When rhombohedral Ca₂ScBiO₆ (#148) is calculated with MACE-MPA-0 (machine-learned potential), the modulus of rigidity (Hill average) is 64.95 GPa, the VRH-averaged elastic modulus E is 166.7 GPa, the C11 is 240.5 GPa, the C12 is 109.5 GPa, the C13 is 80.87 GPa and the C33 is 161.7 GPa.
We ran HSEsol on Nb5Cu2 (I4/mmm) and found that its volume is 16 Å^3/atom.
We ran TM on tetragonal Sc₃CoMn₂ (#123) and found that its calculated band gap is 0.0 eV.
When tetragonal IrAlO₄ (#109) (at 2.5 GPa) is calculated with PBEsol, the mean density of states in a window of roughly ±0.4 eV centred on EF is 0.327 states/eV per atom.
When Sr2Ca2MgCdP4 (Cm) (+1% uniaxial strain along [100]) is calculated with LMBJ, the calculated lowest direct band-gap energy E_dir is 1.902 eV.
When trigonal KIrS₂ (#164) is calculated with Hartree-Fock+SOC, the calculated band gap is 9.5 eV.
We ran r²SCAN on trigonal VTe₂ (#164) and found that its mean density of states in a window of roughly ±0.2 eV centred on EF is 0.724 states/eV per atom, its Fermi velocity averaged over the Fermi surface is 2.461 10⁵ m/s, its spin polarization near EF is 73.45 % and its maximum local spin moment is 1.595 μ_B.
When CoFe2Ni5 (Cmmm) is calculated with LDA, the calculated band gap is 0.0 eV.